Simulation summary

Within r²SCAN, TaNb2Mo3 (space group P-3m1) is found to have a net spin moment of 0.00 μB per atom.

Within r²SCANh, AlVO4 (space group C2/m) is found to have a net spin moment of 0.00 μB per atom.

CsCd2AlTe4 (space group P3121) was studied in r²SCAN, where its net spin moment equals 0.00 μB per atom.

Within HSE06+D3, ZnInGaSnP4 (space group I-4, #82) is found to have a net spin moment of 0.00 μB per atom.

Within r²SCAN+U, Na6Cu3MnTi2O12 (space group C2/m, #12) is found to have a net spin moment of 0.00 μB per atom.

Tl5SrTiNbSe8 (space group Pc, #7) was studied in r²SCAN+rVV10, where its net spin moment equals 0.00 μB per atom.

Within r²SCAN, Zr4VSi3 (space group I4/mcm, #140) is found to have a net spin moment of 0.00 μB per atom.

Zn3SiAs2Se2 (space group P-4m2, #115) was studied in r²SCAN, where its net spin moment equals 0.00 μB per atom.

Li19Cu2Zn3Si8 (space group P-4, #81) was studied in r²SCAN, where its net spin moment equals 0.00 μB per atom.

Ag2MgGeS4 (space group Pc, #7) was studied in r²SCAN, where its net spin moment equals 0.00 μB per atom.

Bi3As (space group R-3m, #166) was studied in r²SCAN+rVV10, where its net spin moment equals 0.00 μB per atom.

Within r²SCAN, Mg6AgZn3 (space group P6_3mc, #186) is found to have a net spin moment of 0.00 μB per atom.

GdCuO2 (space group Pnma, #62) was studied in r²SCAN, where its net spin moment equals 0.00 μB per atom.

Within r²SCAN+U, KHf2V3O12 (space group R-3c, #167) is found to have a net spin moment of 0.00 μB per atom.

CaMgSnO4 (space group P21/c) was studied in r²SCAN, where its net spin moment equals 0.00 μB per atom.

MnCo2 (space group P-3m1, #164) was studied in r²SCAN, where its net spin moment equals 2.41 μB per atom.

Within r²SCAN+U, Mn7Ti2O18 (space group C2/m) (remark: the magnetic order is undecided) is found to have a net spin moment of 0.56 μB per atom.

Be3MoN4 (space group Pmn2_1, #31) was studied in r²SCAN, where its net spin moment equals 0.00 μB per atom.

Within HSE06, Sr3PtAs2 (space group R-3c, #167) is found to have a net spin moment of 0.00 μB per atom.

Within r²SCAN, Tl2CuCdScTe4 (space group R3m) is found to have a net spin moment of 0.00 μB per atom.

Nb6InSb (space group Pm-3, #200) was studied in r²SCAN (remark: the magnetic order is undecided), where its net spin moment equals 0.07 μB per atom.

Within r²SCAN, RaIn4Se7 (space group Pmn2_1, #31) is found to have a net spin moment of 0.00 μB per atom.

Mg2CdV2O8 (space group P2_1/c, #14) was studied in r²SCANh, where its net spin moment equals 0.00 μB per atom.

KVCl6 (space group I-4, #82) was studied in r²SCAN+rVV10, where its net spin moment equals 0.00 μB per atom.